Simulation summary

GaCaLiP2 in C2/m, no. 12 by DFT (r2SCAN) -> r²SCAN bandgap excluding SOC 1.22 eV
C15H17N3O5 in P2_1, no. 4 by DFT (r2SCAN) -> r²SCAN bandgap excluding SOC 4.33 eV
Al2Cu2Bi2S3Cl8 in P6_3/m, no. 176 by DFT (r2SCAN) -> r²SCAN bandgap excluding SOC 1.46 eV
C10H8O2 in P2_1, no. 4 by DFT (r2SCAN) -> r²SCAN bandgap excluding SOC 3.00 eV
HgCu2I3Br in Cm, no. 8 by DFT (r2SCAN) -> r²SCAN bandgap excluding SOC 0.77 eV
CsLiB2Br8 in R-3 by DFT (r2SCAN) -> r²SCAN bandgap excluding SOC 5.19 eV
AuAgF6 in P312, no. 149 by DFT (r2SCAN) -> r²SCAN bandgap excluding SOC 0.79 eV
Ge2TeSe in R3m, no. 160 by DFT (r2SCAN) -> r²SCAN bandgap excluding SOC 0.29 eV
Ge2SeI2 in R-3m by DFT (r2SCAN) -> r²SCAN bandgap excluding SOC 1.19 eV
Y2Ce5O13 in R3m, no. 160 by DFT (r2SCAN) -> r²SCAN bandgap excluding SOC 1.52 eV
GaInZnTe2S2 in C2, no. 5 by DFT (r2SCAN) -> r²SCAN bandgap excluding SOC 1.37 eV
PtLaRbO3 in C2/m, no. 12 by DFT (r2SCAN) -> r²SCAN bandgap excluding SOC 0.89 eV
Lu2Ba3O5Se in P4/mmm, no. 123 by DFT (r2SCAN) -> r²SCAN bandgap excluding SOC 3.08 eV
Cs2Pb3 in C2/c by DFT (r2SCAN) -> r²SCAN bandgap excluding SOC 0.14 eV
LiNaCO3 in P-62m, no. 189 by DFT (r2SCAN) -> r²SCAN bandgap excluding SOC 5.04 eV
Cs3Rb3ZnF8 in R-3m by DFT (r2SCAN) -> r²SCAN bandgap excluding SOC 4.53 eV
ZrO2 in Pca2_1, no. 29 by DFT (r2SCAN) -> r²SCAN bandgap excluding SOC 4.40 eV [observed: ZrO2 (phase not stated): band gap 5.8 eV]
FrKTl2Cl8 in I-4 by DFT (r2SCAN) -> r²SCAN bandgap excluding SOC 2.88 eV
MoLa2SiO8 in P2_1/c, no. 14 by DFT (r2SCAN) -> r²SCAN bandgap excluding SOC 3.11 eV
C7H6BFO3 in P-1, no. 2 by DFT (r2SCAN) -> r²SCAN bandgap excluding SOC 3.04 eV
GeOF2 in C2/m by DFT (r2SCAN) -> r²SCAN bandgap excluding SOC 4.74 eV
C26H48Cl2P2Pd in P1 by DFT (r2SCAN) -> r²SCAN bandgap excluding SOC 3.40 eV
AgK4CsP2 in P6_3/mmc, no. 194 by DFT (r2SCAN) -> r²SCAN bandgap excluding SOC 0.93 eV
CaAsS3 in P2_1/c, no. 14 by DFT (r2SCAN) -> r²SCAN bandgap excluding SOC 2.51 eV
LaH2Br in R-3m, no. 166 by DFT (r2SCAN) -> r²SCAN bandgap excluding SOC 2.66 eV
LaZnInSe3 in Cmcm by DFT (r2SCAN) -> r²SCAN bandgap excluding SOC 1.70 eV
IrF3 in C2/m, no. 12 by DFT (r2SCAN) -> r²SCAN bandgap excluding SOC 2.08 eV
Th2Se5 in Pbcn by DFT (r2SCAN) -> r²SCAN bandgap excluding SOC 1.04 eV
PtPdS4 in C2/m, no. 12 by DFT (r2SCAN) -> r²SCAN bandgap excluding SOC 0.70 eV
Cu2Sr2SeSF2 in P4mm, no. 99 by DFT (r2SCAN) -> r²SCAN bandgap excluding SOC 1.89 eV
PbHgBr4 in C2/m by DFT (r2SCAN) -> r²SCAN bandgap excluding SOC 1.96 eV
mullite-type Al5O9B by DFT (r2SCAN) -> r²SCAN bandgap excluding SOC 5.63 eV